## KNaSbAsF10 [P1]
r2SCAN+rVV10 results
EST (hole): 1.61 eV
self-trapped hole level depth: 3.39 eV

## CuP2O6 [C2/c], (110) surface
r2SCAN+U+rVV10 results
remark: may be polar
γ_surf: 0.89 J/m^2

## CsCa3BiTi3Ta2O16 [P-1]
HSE06 results
calculated lowest direct bandgap: 3.54 eV

## BiBO3 [P213]
the Bethe-Salpeter equation (on r2SCAN's bands) results
Eb^BSE (lowest singlet exciton): 1.528 eV
first bright exciton energy above S1: 0.000 meV
offset above S1 of the lowest singlet exciton that is not optically dark: 0.000 meV
total oscillator strength f_tot of the first bright exciton: 6.17 per nm³
oscillator strength f of the lowest-energy bright exciton, maximized over light polarization: 6.2 per nm³
exciton singlet–triplet splitting: 496.8 meV

## orthorhombic CaNbBO [Cmcm]
r2SCAN results
crystallographic density Dx: 5.20 g/cm3
formation energy with respect to competing phases: 292 meV per atom
cohesive energy: 6.13 eV per atom
DOS at the Fermi level: 0.13 per eV per atom

## monoclinic HoTaO4 [C2/c]
r2SCAN results
remark: 4f moments left out
magnetic moment: 0.00 Bohr magnetons per atom

## rhombohedral CaSnSeS [R3m]
r2SCAN+rVV10 results
calculated lowest direct bandgap: 1.35 eV

## orthorhombic Lu2Cr3O12 [Pbcn]
r2SCAN results
mean atomic volume: 17.8 Å3/atom

## Zr24Sn7RuO64 [P-43m]
r2SCAN results
mean atomic volume: 11.2 Å3/atom

## KTaSeS [P63mc], no spin
r2SCAN+rVV10 results
crystallographic density Dx: 6.59 g/cm3
cohesive energy: 4.98 eV per atom

## triclinic AgSc23Se24S24 [P1]
r2SCAN results
K0: 53 GPa

## OsTeS [P213]
a fit to the RPA's screening (on r2SCAN's bands) results
inverse screening length: 1.42 Å⁻¹

## orthorhombic Ni3O4 [Cmmm], element: O
r2SCAN+U results
formation energy of a surface O vacancy: 1.58 eV

## orthorhombic Nb [Pmma]
r2SCAN results
ΔEf: 0.04 eV per atom

## trigonal Mn4Ni5Al3 [P3m1], neutral missing manganese atom (v_Mn), in the manganese-rich limit
r2SCAN results
formation enthalpy: 0.00 eV

## tetragonal BaLa2Te4 [I-42d]
r2SCAN+rVV10 results
crystallographic density Dx: 6.40 g/cm3
formation energy with respect to competing phases: -9 meV per atom
cohesive energy: 4.92 eV per atom

## cubic Na3LuF6 [Ia-3]
r2SCAN results
calculated lowest direct bandgap: 6.15 eV

## tetragonal MoPd [P4/nmm], NSP calculation
r2SCAN results
calculated electronic band gap: 0.00 eV

## triclinic Ca2Cu6Pt7AuO24 [P-1]
r2SCAN+U results
ΔEf: -0.96 eV per atom

## tetragonal Sc3Cu5(104) surface [P4/mmm]
PBEsol results
γ_surf: 1.64 J/m^2

## tetragonal CsAuTlIn3 [P4/nmm]
r2SCAN+rVV10 results
K0: 24 GPa

## monoclinic Y4GaTe3 [P2/c]
r2SCAN results
K0: 59 GPa

## RbKTa2Te2O12 [C2221]
HSE06 results
mean atomic volume: 15.0 Å3/atom

## tetragonal Be5Sb2Te4 [I4_1/amd]
DD-RSH-CAM with spin-orbit coupling results
calculated electronic band gap: 1.46 eV

## triclinic Li2Ni2Mo3O12 [P-1]
r2SCAN+U results
K0: 75 GPa

## Ba4Zn4Ge19 [R3c], P on Ge's site
a hydrogen-like model (on r2SCAN's band mass) results
remark: a hydrogen-like estimate
donor CTL below the CB minimum: 0.01 eV
ionization energy of the deepest defect level, measured from the nearer band edge: 0.01 eV

## triclinic Sr4Bi2ScAlO12 [P-1]
r2SCAN+rVV10 results
crystallographic density Dx: 6.56 g/cm3
formation energy with respect to competing phases: 11 meV per atom
cohesive energy: 5.40 eV per atom

## orthorhombic In2TiO5 [Pnma]
HSE06 results
calculated lowest direct bandgap: 3.77 eV

## cubic Sc6V21C26 [Fm-3m]
r2SCAN results
calculated electronic band gap: 0.00 eV

## rhombohedral Cs2Ni3In5 [R-3m]
r2SCAN+rVV10 results
crystallographic density Dx: 4.94 g/cm3
formation energy with respect to competing phases: 36 meV per atom
cohesive energy: 3.16 eV per atom
DOS at the Fermi level: 0.37 per eV per atom

## orthorhombic Cu2O3 [Fdd2]
r2SCAN results
K0: 118 GPa

## monoclinic KV5O8 [C2/m]
r2SCAN results
remark: the magnetic order is undecided
magnetic moment: 0.33 Bohr magnetons per atom